DFT results

Ti2RuNi2Pt5 (P4/mmm) by r²SCAN => formation energy -0.44 eV per atom
PbAlTi₆ (P6̄m2) by r²SCAN => formation energy -0.20 eV per atom
ZnSnPb₂Te₄ (Pm) by r²SCAN => formation energy -0.34 eV per atom
CuNiCl₆ (R3̄) by WC (remark: doubtful: it includes the strain energy of another functional's geometry) => formation energy -0.40 eV per atom
PtTiSr₂O₆ (I4/m) by N12 => formation energy -2.27 eV per atom
ZrCdCu₂Te₄ (Aem2) by HSE06 => formation energy -0.44 eV per atom
LaO2 (I41/amd) by WC (remark: doubtful: a missing or small moment may come from starting with too little spin, or none) => formation energy -2.52 eV per atom
BiCa₂I (Imma) by r²SCAN => formation energy -1.38 eV per atom
LaPdGaSi (Cmcm) by HSE06 => formation energy -0.93 eV per atom
In₂Pd₄LuMg (R3̄m) by mBEEF (remark: doubtful: it includes the strain energy of another functional's geometry) => formation energy -0.84 eV per atom
Cd₅IrFe₄ (P4/mmm) by SevenNet-l3i5 (machine-learned potential) => formation energy 0.40 eV per atom
Rb2KAs (P63/mmc) by r²SCAN => formation energy -0.44 eV per atom
Mg2BiPO6 (Cmcm) by r²SCAN => formation energy -2.55 eV per atom
V₂Nb₂CN₃ (Cmmm) by MACE-MPA-0 (machine-learned potential) => formation energy -0.86 eV per atom
Co₅FeGe₂ (I4/mmm) by MACE-MPA-0 (machine-learned potential) => formation energy -0.04 eV per atom
In₃BNAs₃ (Cm) by PBEsol => formation energy 0.09 eV per atom
MnSiAl₂ (I4/mmm) by PBEsol => formation energy -0.13 eV per atom
Cu₄Ge₂Se₃S₃ (Pmm2), Pmm2-ordered, unlike-pair fraction 56% by r²SCAN => formation energy -0.35 eV per atom
Au₂Mn (C2/m) by optPBE-vdW => formation energy -0.03 eV per atom
NbTa₂S₄ (Pm) by PBEsol => formation energy -1.17 eV per atom
Zn₆ScY₅ (Immm) by r²SCAN => formation energy -0.40 eV per atom
Co2NiAl (P4/mmm) by HSE06 (remark: doubtful: it relaxed to a cell whose proportions differ from the given one's by over 8%) => formation energy -0.38 eV per atom
Zr2GeP3 (P-4m2) by PBEsol => formation energy -0.99 eV per atom
TlCu₆Pt (P6̄m2) by r²SCAN => formation energy 0.04 eV per atom
TaMoCo10 (R-3) by PBEsol => formation energy 0.00 eV per atom
Li₂Se₂AsPS₂ (Pm) by PBEsol => formation energy -0.62 eV per atom
Al₅Ni₆Si (Cmmm) by SevenNet-l3i5 (machine-learned potential) => formation energy -0.64 eV per atom
BaAg2SiTeS2Se (P1) by PBEsol => formation energy -0.76 eV per atom
PtFeSi (P6₃/mmc) by PET-OMat-S (machine-learned potential) => formation energy -0.37 eV per atom
Sn₂Pb₃SeTe₄ (Imm2) by r²SCAN => formation energy -0.43 eV per atom
VMnCsF₆ (P3̄1m) by r²SCAN => formation energy -3.07 eV per atom
Ce3FeSn (Pm-3m) by PET-OMat-S (machine-learned potential) => formation energy -0.36 eV per atom